Computed values

Crystal	Symmetry	experiment	Theory	Formation enthalpy [eV/atom]
Ca2ThI6	P3m1	-	r2SCAN+rVV10	-1.61
Ti$_3$HgN	No. 221	-	DFT-PBEsol	-1.01
Sr3PrMn4O12	Amm2	-	DFT-r2SCAN	-2.71
ZnCoCrO$_4$	No. 115	-	r2SCAN+U	-1.84
Li$_2$SrMgP$_2$	No. 10	-	DFT-r2SCAN	-1.02
Mg$_3$Mn$_4$Fe$_9$As$_8$	No. 99	-	DFT-r2SCAN	-0.30
Fe7Ti9O24	P1	-	r2SCAN+U+rVV10	-2.67
potassium azide	No. 10	KN3 (I4/mcm): formation enthalpy = -0.33 kcal/mol	r2SCAN+rVV10	-0.22
zinc-blende BePo	F-43m	-	r2SCAN+rVV10	-0.12
BaHfIr$_5$B$_2$	No. 123	-	DFT-PBE	-0.60
TlInO2	R-3m	-	r2SCANh	-1.32
NdRhAl$_4$Si$_2$	No. 123	-	DFT-PBE	-0.58
TiNi$_3$	No. 166	TiNi3 (hexagonal, P63/mmc): formation enthalpy = -33.5 kcal/mol (298 K)	DFT-PBE	-0.48
thortveitite-type scandium pyrogermanate	-	-	DFT-PBE	-2.51
BaPtTe	No. 216	-	DFT-PBE	-0.82
Fe2OCl4	Cmc21	-	r2SCAN+U+rVV10	-1.06